First-principles data

| formula | space group | functional | polycrystalline transverse sound velocity [km s⁻¹] | Debye temperature (elastic) [K] |
|---|---|---|---|---|
| Sc3Hf2ZrFeTe2 | Amm2 | MACE-MPA-0 (machine-learned potential) | 2.206 | 264.1 |
| Na8TiSn3O12 | C2 | MACE-MPA-0 (machine-learned potential) | 3.456 | 493.4 |
| CrF6V | R-3 | LDA | 3.246 | 485.6 |
| N2Nb3P4Ta3 | C2 | PET-OMAD-S (machine-learned potential) | 3.396 | 467.9 |
| CrMo3N6Ti2 | P-31m | MACE-MPA-0 (machine-learned potential) | 4.825 | 752.7 |
| HfNb2Mo3N6 | P-62m | PET-OMat-S (machine-learned potential) | 4.428 | 664.2 |
| Li3GaAlInO6 | Cm | MACE-MPA-0 (machine-learned potential) | 3.864 | 599.0 |
| AlB3P4 | P-43m | revPBE+D3 | 6.182 | 844.9 |
| HfZrTi2N4O2 | P1 | SevenNet-l3i5 (machine-learned potential) | 3.538 | 518.8 |
| Cd3O12Se4Zn | P-1 | SevenNet-0 (machine-learned potential) | 2.043 | 285.0 |
| AlGa5Nb2 | Cmmm | MACE-MPA-0 (machine-learned potential) | 3.585 | 472.5 |
| LaPbSn2 | P4/mmm | PET-OMat-S (machine-learned potential) | 1.566 | 170.2 |
| Hf2ZrSnO8 | Pmmm | SevenNet-0 (machine-learned potential) | 3.392 | 481.9 |
| CdHg3Te6Zn2 | Cm | Stillinger-Weber (force field) | 1.572 | 165.6 |
| Sr3Ca3Au2ZnHg | Amm2 | PET-OMAD-S (machine-learned potential) | 1.573 | 168.6 |
| AlGaIn2N4 | Pm | LDA | 3.598 | 512.4 |
| Al5As4Sb | R3m | PBEsol | 3.090 | 354.2 |
| F12O8PbSnZr6 | F-43m | SevenNet-0 (machine-learned potential) | 3.225 | 467.8 |
| C3Ge5 | P-43m | PW91 | 4.084 | 540.8 |
| InN2Sc | Pmmn | LDA | 4.239 | 619.4 |
| AlAs2Ga3P2 | Pm | PET-OMAD-S (machine-learned potential) | 3.056 | 364.2 |
| S3SeTl3V | R3m | MACE-MPA-0 (machine-learned potential) | 1.275 | 140.2 |
| Ti2VW3N6 | Imm2 | MACE-MPA-0 (machine-learned potential) | 3.760 | 588.9 |
| AlAs6In5 | Pmm2 | PET-OMat-S (machine-learned potential) | 2.321 | 251.7 |
| AlAs2GaIn2P2 | Fmm2 | PET-OMAD-S+D3(BJ) (machine-learned potential) | 2.566 | 298.9 |
| Mg2CdSnZn4O8 | P1 | SevenNet-l3i5 (machine-learned potential) | 1.993 | 281.4 |
| Ge2O6Sn | C2 | SevenNet-l3i5+D3(BJ) (machine-learned potential) | 1.825 | 247.8 |
| GeMg2O6Sn | R3 | PBE | 3.963 | 592.7 |
| Cd2HfO6Zr | R3 | MACE-MPA-0 (machine-learned potential) | 2.991 | 421.2 |
| Cd5HgS3SeTe2 | Pm | PET-OMAD-S+D3(BJ) (machine-learned potential) | 1.534 | 171.2 |
| GeS8SiSn2 | C2 | PET-OMat-S (machine-learned potential) | 2.071 | 226.0 |
| HfTiSn2S8 | C2/m | PBEsol | 2.434 | 285.9 |